DFT results

Rh2YB2C (I4/mmm) | DFT (r2SCAN) | RMS Fermi velocity vF,rms: 5.41 10⁵ m/s | plasma frequency ωp along a: 4.78 eV | plasma frequency along the b axis: 4.78 eV | plasma energy along the c direction: 4.33 eV
cobalt digermanide (CoGe2) (Cmce) | DFT (r2SCAN) | RMS Fermi velocity vF,rms: 4.54 10⁵ m/s | plasma frequency ωp along a: 1.67 eV | plasma frequency along the b axis: 4.22 eV | plasma energy along the c direction: 4.33 eV
In4Ni3 (C2/m) | DFT (r2SCAN) | RMS Fermi velocity vF,rms: 6.43 10⁵ m/s | plasma frequency ωp along a: 5.10 eV | plasma frequency along the b axis: 6.31 eV | plasma energy along the c direction: 4.83 eV
Th2Sb3Se (P4mm) | DFT (r2SCAN) | RMS Fermi velocity vF,rms: 10.18 10⁵ m/s | plasma frequency ωp along a: 5.58 eV | plasma frequency along the b axis: 5.58 eV | plasma energy along the c direction: 0.88 eV